DFT results

| Crystal | Space group | Functional | Result |
|---|---|---|---|
| FeAl (iron monoaluminide) | P4/mmm, tetragonal | r2SCAN | magnetization 0.00 T; absolute spin polarisation at the Fermi level 0.00 %; energetic preference for ferromagnetism over the lowest-lying alternative ordering -180 meV per magnetic atom |
| AlMn₆Ge | P4/mmm, tetragonal | r2SCAN | magnetization 0.57 T; absolute spin polarisation at the Fermi level 45 % |
| Sr2CrTaO6 | Fm-3m | r²SCAN+U | magnetization 0.00 T |